Calculated properties

Task: estimate the MS1 result for Ti3Co2Cu3 (space group P-62m).
Answer: density of states within about 0.2 eV of the Fermi level 0.540 states/eV per atom